{"compound": "the reaction CoCp(CO)2* → Co(cyclo[CCHCHCHCH])(CO)2* + H* on Al/Co-terminated CoAl(110)", "method": "RPBE//rev-vdW-DF2", "remark": "the program warned about an electronic state; it probably has a faster way to split", "ETS − EIS, with the adsorbed reactant as initial state [eV]": 0.60}
{"compound": "amorphous InGaZnO₄ (a-InGaZnO₄)", "system": "Ga atom (neighbours O at 1.89, 1.94, 1.97 and 1.97 Å; H at 1.69 Å; nearest metal In at 3.00 Å; 1.69 Å from the defect) at an O vacancy holding one H (charge +1; as H on metal; the missing O was bonded to 2 In, 1 Ga and 1 Zn; nearest metals Ga at 2.0 Å, In at 2.3 Å, Zn at 2.3 Å, In at 2.4 Å and Zn at 3.3 Å)", "method": "r2SCAN ΔSCF", "remark": "not checked against measurements; a learned potential made the glass; without the cell's charged background, about 0.2 eV higher per unit of positive charge", "Ga 2p BE shift vs. mean Ga BE of the defect-free film [eV]": 0.44}
{"compound": "reaction Rh(CH₂CHCH₂)₂* + H* → Rh(CH₂CHCH₂)* + CH₃CHCH₂* on the Rh(211) surface", "method": "r2SCAN+rVV10//rev-vdW-DF2", "remark": "the same calculation in rev-vdW-DF2 missed its lab check; the saddle is only one stage's, and another may be higher; DFT didn't follow the whole path; an earlier saddle may be higher; the slab's lower magnetic state isn't used", "ETS − EIS, with the reactants adsorbed separately as the initial state [eV]": 0.84}
{"compound": "cyclo-CCHCHCHCH_ads at the Mo(110) surface", "method": "rev-vdW-DF2", "remark": "this method missed its lab check", "energy of formation from CH₄(g) and H₂(g) [eV]": 3.90}